Simulation summary

Formula  Symmetry  Case  Method  Relative coherence contribution to the lattice thermal conductivity at 300 K (BTE, machine-learned potential) [%]  Four-phonon scattering fraction for heat-carrying phonons at 300 K (BTE, MLIP) [%]  MLIP-BTE mean free path Λ50 at 50% thermal conductivity accumulation at 300 K [nm]
Rb2CuP  Cmcm  temperature: 300  Boltzmann equation in PET-OMat, on a structure that the potential relaxed and DFT didn't  16  21  6.1